Calculated properties

Task: estimate the r2SCAN+rVV10 result for Ba$_{6}$Te$_{3}$Se$_{2}$S [C2/m].
Answer: electrons per atom (filled shells, Se 4p) 5.5, band centre from the valence band top (filled shells, Se 4p) -1.28 eV, electrons per atom (filled shells, S 3p) 5.5 and band centre from the valence band top (filled shells, S 3p) -1.41 eV

Task: estimate the r2SCAN+rVV10 result for CsK$_{2}$Br$_{3}$ [P$\bar{3}$m1].
Answer: energy above hull 22 meV/atom, cohesive energy 3.16 eV/atom and density 3.23 g/cm³

Task: estimate the DFT (r2SCAN) result for Ca$_{2}$Pt$_{7}$AlP$_{3}$ [I$\bar{4}$m2].
Answer: bulk modulus 167 GPa

Task: estimate the r2SCAN+U result for vanadium(III) phosphate (VPO$_{4}$) [P6$_{3}$mc].
Answer: field gradient Vzz (V) -0.025 ×10²¹ V/m², field gradient's asymmetry (V) 0.84, quadrupole coupling size (V) 0.031 MHz, highest NQR line (V) 0.006 MHz, field gradient Vzz (P) 0.009 ×10²¹ V/m² and field gradient's asymmetry (P) 0.21